{"compound": "LaMg₃", "system": "thin film exposing the (0001) face, thickness ~8 Å, Sc replacing the outermost La atoms", "method": "vdW-DF-cx", "vacuum work function [eV]": 2.9}
{"compound": "Cu₆Pd₅Pt", "space_group": "Cmmm, #65", "system": "(010) facet, 6.3 Å thick layer", "method": "hybrid DFT (HSE06)", "remark": "doubtful", "vacuum work function [eV]": 5.0}
{"compound": "Al₂Ge₂Sr₃", "system": "thin film exposing the (010) face, ~7 Å thick", "method": "hybrid DFT (HSE06)", "remark": "doubtful: this k-mesh is coarse for a metal", "vacuum work function [eV]": 3.3}
{"compound": "GaNTi₃", "space_group": "P4/mbm, #127", "system": "(100) facet, 14.1 Å thick layer", "method": "hybrid DFT (HSE06)", "vacuum work function [eV]": 2.5}
{"compound": "Sr2Pd2Bi3", "system": "(100) film, about 11 Å thick (on the ordered crystal's own axes), with P for the outermost Bi", "method": "DFT-PBEsol", "vacuum work function [eV]": 3.0}
{"compound": "Al₅CuMn₄", "space_group": "P4/mmm, #123", "system": "(110) facet, 3.9 Å thick layer", "method": "DFT (r2SCAN)", "remark": "doubtful", "vacuum work function [eV]": 4.4}
{"compound": "Ti2RuB2", "space_group": "P4/mbm", "system": "(100) surface, 5.8 Å film", "method": "mBEEF", "vacuum work function [eV]": 3.8}
{"compound": "AgLaYZn", "space_group": "P4mm, #99", "system": "(110) facet, 7.7 Å thick layer", "method": "DFT-PBEsol", "vacuum work function [eV]": 3.3}